Computed values

HSE06 hybrid DFT predicts that the (Cr_i + Ga_Si) complex in Si-I (charge state 0, total spin 5/2, approximate point group C3v) has a net spin on all the Cr atoms of 3.98 electrons, a net spin on all the Ga atoms of 0.06 electrons and a net spin on all the Si atoms of 0.96 electrons.